{"formula": "Ba9Nb2O(CN2)N8", "sg": "P-1", "xc": "r²SCAN+rVV10", "D_calc [g cm⁻³]": 5.68, "energy relative to competing phases [meV per atom]": -25, "cohesive energy per atom [eV/atom]": 5.30}
{"formula": "MnNi5As", "sg": "P4/mmm", "xc": "r²SCAN+rVV10", "D_calc [g cm⁻³]": 8.46, "energy relative to competing phases [meV per atom]": 51, "cohesive energy per atom [eV/atom]": 4.61, "density of states at the Fermi level [per eV per atom]": 0.65}
{"formula": "Ti3ZnO", "sg": "Pm-3m, No. 221", "xc": "GGA-PBEsol", "D_calc [g cm⁻³]": 5.64, "energy relative to competing phases [meV per atom]": 50, "density of states at the Fermi level [per eV per atom]": 1.06}
{"formula": "Hg2P3Cl", "sg": "C2/c", "xc": "r²SCAN+rVV10", "D_calc [g cm⁻³]": 6.71, "energy relative to competing phases [meV per atom]": -45, "cohesive energy per atom [eV/atom]": 2.55}
{"formula": "Li4Fe2Si3O10", "sg": "C2/c", "xc": "r²SCAN+U", "D_calc [g cm⁻³]": 3.08, "energy relative to competing phases [meV per atom]": 24}
{"formula": "ordered In0.75Al0.25As", "sg": "P-43m, No. 215", "xc": "r²SCAN+rVV10", "D_calc [g cm⁻³]": 5.23, "energy relative to competing phases [meV per atom]": 8, "cohesive energy per atom [eV/atom]": 3.41}
{"formula": "Hf2S", "sg": "Pnnm, No. 58", "xc": "r²SCAN", "D_calc [g cm⁻³]": 12.01, "energy relative to competing phases [meV per atom]": 95, "cohesive energy per atom [eV/atom]": 6.30, "density of states at the Fermi level [per eV per atom]": 0.48, "expt.": "Hf2S (P63/mmc): density 11 g/cm³ (x-ray)"}
{"formula": "V5P2N", "sg": "Pbam", "xc": "r²SCAN", "D_calc [g cm⁻³]": 6.01, "energy relative to competing phases [meV per atom]": 24, "cohesive energy per atom [eV/atom]": 5.34, "density of states at the Fermi level [per eV per atom]": 0.49}